DFT results

HfTaCr4N6 [P3m1] by PBE (remark: not the ground state) -> electronic DOS in a window of about ±0.4 eV centered on the Fermi energy 0.538 states/eV per atom, electron spin polarization in an energy window around E_F 29.70 %, highest spin magnetic moment among all atomic sites 1.718 μB
AuAgSb [P4/nmm] by PBEsol -> unit-cell edge length a 4.365 Å, unit-cell edge length c 6.498 Å
Ag [C2/m] by LAK -> electronic DOS in a window of about ±0.4 eV centered on the Fermi energy 0.263 states/eV per atom
Al2O3, (0001) film, about 13 Å thick, with In for the outermost Al by HSE06@PBE -> computed lowest direct band-gap energy E_dir 3.614 eV
Ag2ZnSiS4 [Pc] by PBEsol -> formation enthalpy -0.51 eV per atom
TiWSi4 [F222], neutral W vacancy, 36-atom cell by PBE -> electronic DOS in a window of about ±0.4 eV centered on the Fermi energy 0.352 states/eV per atom
TaWMo10 [I4/mmm] by EAM (force field) -> average volume per atom 15.8 Å^3/atom
Ga3PAs2 [I-4m2], (100) face, 5.9 Å thick film by HSE06@PBE -> ionization potential (IP) 5.46 eV
Mg4ZnO5 [Immm] by PBEsol -> bulk modulus 163 GPa
Si5C3Ge2 [Cm], Al substituting for Si (site 2 of 5), 1 in 15 by PBEsol -> unit-cell edge length a 5.700 Å, b 3.290 Å, unit-cell edge length c 14.84 Å, ⟨d_NN⟩ (dopant site, 3-fold coordination) 2.066 Å, change in average atomic volume 1.374 %
GeSb2Te4 [R3m] by HSE06 -> computed lowest direct band-gap energy E_dir 0.476 eV
Zr5Al2C3 [R-3m], neutral Al vacancy, 30-atom cell by PBE -> electronic DOS in a window of about ±0.4 eV centered on the Fermi energy 0.417 states/eV per atom
W3Ni [Pm-3m], (111) face, 4.5 Å thick film by optB88-vdW (remark: doubtful: it includes the strain energy of another functional's geometry) -> surface energy per unit area 2.90 J m⁻²
NiCu3 [Pmmm], (110) face, 8.3 Å thick film by MEAM (force field) -> surface energy per unit area 1.24 J m⁻²
rock salt AlN, (110) face, 15.7 Å thick film by LAK (remark: doubtful: it includes the strain energy of another functional's geometry) -> surface energy per unit area 3.44 J m⁻²
SrBi2O4 [C2/m], freestanding sheet, 1 ML by PBE+D3(BJ) -> ionization potential (IP) 4.66 eV
Sc2InN3 [P4/mmm] by HSEsol -> computed E_g 1.25 eV
SrCaPd2In [Cc] by SevenNet-0 (machine-learned potential) -> bulk modulus 51 GPa
TaMo [Cmmm] by PBEsol -> electronic DOS in a window of about ±0.4 eV centered on the Fermi energy 0.700 states/eV per atom
beta-FeB [Pnma], (001) face, 6.0 Å thick film by PBE -> electronic DOS in a window of about ±0.2 eV centered on the Fermi energy 0.630 states/eV per atom, electron spin polarization in an energy window around E_F -37.83 %, highest spin magnetic moment among all atomic sites 2.080 μB
ScCuSi [P-62m], (10-10) face, 16.4 Å thick film by PBEsol -> surface energy per unit area 2.05 J m⁻²
Fe4B3 [C2/c], (001) face, 3.7 Å thick film by PBE -> avg. NN distance r_NN 1.919 Å, film thickness (nucleus to nucleus) 2.761 Å, shortest interatomic contact 1.774 Å
CoAl5 [P2/m], (001) face, 13.0 Å thick film by r2SCAN -> vacuum work function 4.13 eV
half-Heusler ScNiSb, (110) face, 6.4 Å thick film by SevenNet-l3i5 (machine-learned potential) -> surface energy per unit area 1.25 J m⁻²
AlBNP [P3m1], neutral vacancy on the N sublattice (V_N), 36-atom supercell, -1% in-plane biaxial strain, (0001)-oriented in the ordered crystal's frame by PBEsol (remark: doubtful) -> computed largest gap near E_F 0.312 eV
Nb5C2N3 [P-6m2], neutral vacancy on the Nb sublattice (V_Nb) (next to 6 C), supercell of 40 atoms by r2SCAN -> electronic DOS in a window of about ±0.4 eV centered on the Fermi energy 0.336 states/eV per atom
Co2FeSi [Fm-3m], Ni substituting for Fe (Ni_Fe), 1-in-8 replacement by r2SCAN+rVV10 -> net spin magnetization integrated over the cell 42.66 μB, highest spin magnetic moment among all atomic sites 3.008 μB
Sn2AsPCl2 [Pm], freestanding sheet, 1 ML by r2SCAN+D3(BJ) (remark: doubtful) -> E_vac − E_CBM 4.06 eV
HfZr3 [P63/mmc], (0001) face, 10.2 Å thick film by PBEsol -> avg. NN distance r_NN 3.008 Å, film thickness (nucleus to nucleus) 7.453 Å, shortest interatomic contact 3.008 Å
MgCdO2 [P4/mmm] by MACE-MPA-0 (machine-learned potential) -> G_VRH 63.55 GPa, isotropic Young's modulus in the Voigt–Reuss–Hill (VRH) scheme 165.2 GPa, mixing energy relative to MgO and CdO in the Fm-3m structure 135.3 meV atom⁻¹, ν_H 0.300, speed of sound (longitudinal, polycrystalline) 6.169 km s⁻¹, shear sound speed (polycrystalline) 3.299 km s⁻¹
GaAlNAs [R3m], (11-20) face, 7.2 Å thick film by r2SCAN+rVV10 (remark: doubtful: it includes the strain energy of another functional's geometry) -> surface energy per unit area 0.47 J m⁻²
Sb2SSeTe [R3m] by r2SCAN+rVV10 -> directionally averaged hole effective mass (harmonic mean) 0.187 m_0